V<sub>2</sub>CrRu<sub>9</sub> (P4/mmm)
functional: HSE
E<sub>form</sub>: 0.07 eV/atom

W<sub>2</sub>S<sub>2</sub>TeSe (Imm2)
functional: PET-MAD-S 1.6 (machine-learned potential)
E<sub>form</sub>: -0.57 eV/atom

Co<sub>5</sub>Pd<sub>2</sub> (C2/m)
functional: GGA-PBEsol
E<sub>form</sub>: 0.08 eV/atom

Rb<sub>4</sub>KNaAs<sub>2</sub> (P-6m2)
functional: GGA-PBEsol
E<sub>form</sub>: -0.30 eV/atom

In2Al3AsSb4 (Cm)
functional: LDA
remark: doubtful: it includes the strain energy of another functional's geometry
E<sub>form</sub>: -0.16 eV/atom

AgCuHgSiS<sub>4</sub> (I-4)
functional: GGA-PBEsol
E<sub>form</sub>: -0.39 eV/atom

SrAu<sub>2</sub>Al<sub>2</sub> (P4/nmm)
functional: HSE
E<sub>form</sub>: -0.64 eV/atom

Sr<sub>2</sub>InBi<sub>5</sub> (I4/mmm)
functional: r²SCAN
E<sub>form</sub>: -0.47 eV/atom